We ran DD-RSH-CAM on Ir on Zn's site in ZnInGaO4 [R3m] and found that its emission width at 300 K (hole capture at charge +2) is 0.76 eV. When an interstitial cobalt atom in magnesium aluminium oxide spinel is calculated with DFT-HSE06 (remark: a lower state may be missing; this method missed its lab check on levels), the emission width at 300 K (hole capture at charge +1) is 0.79 eV.